1. nickel nitride (Ni3N) (space group P6322, no. 182), (10-10) plane strained biaxially by +3%: rev-vdW-DF2 density of states within about 0.2 eV of the Fermi level 0.627 states/eV per atom
2. HfNbS3Te (space group P3m1), +1.5% uniaxial strain along [1-100]: rev-vdW-DF2 density of states within about 0.2 eV of the Fermi level 0.579 states/eV per atom, energy relative to the unstrained cell 1.083 meV/atom, uniaxial stress, positive in tension 1.387 GPa